DFT results

Task: estimate the PBEsol (partly with r²SCAN force constants) + T-matrix and Boltzmann transport result for the point defect Co_Si in silicon (Si) (q = +1, n_def = 1 × 10²⁰ cm⁻³, no scattering by free carriers) (remark: the same calculation in r2SCAN missed its lab check on dopants that give free carriers; from a small supercell, whose images affect the defect strongly; sensitive to a small gap between the defect's levels).
Answer: κL (300 K, defect mass perturbation only) 99.3 W/(m·K) and lattice thermal conductivity at room temperature with defect scattering from force-constant changes only 86.2 W/(m·K)